Simulation summary

Formula; Symmetry; System; Method; Remark; Average electron effective mass [mₑ]
C10H12O8; P-1; at 4.5 gigapascals; rVV10; doubtful; 3.66
Zn7S3Te4; R3m; -; PBEsol; doubtful: the gap is so narrow that the bands may be inverted; 0.10
C16H16N2Se4; P-1; on the lattice of C16H16N2S4; HSE06+D3(BJ); doubtful; 1.52
C10H14O4Pt; P-1; at 2 gigapascals; HSE06+D3(BJ); -; 2.24
Ag5Te2Cl; C2/m; -; mTASK; -; 0.47
Ba4CuAuSb2 (barium copper gold antimonide); P4/mmm; fixed Ba4CuAuAs2 cell; rSCAN; -; 0.17
Mg3SSe2; P3m1; -; LDA; -; 0.20
CO2; P42/mnm; at 2 gigapascals; HSE06+D3; -; 0.72
wurtzite LiBr; -; at 3 gigapascals; r²SCAN; -; 0.40
C8H26Al2N4; P-1; at 4.5 gigapascals; HSE06+D3(BJ); -; 1.34
CaLuCuS3 (calcium lutetium copper sulfide); Cmcm; -; r²SCAN; -; 0.68
SiH4; I-43m; at 1 gigapascals; optB88-vdW; -; 0.83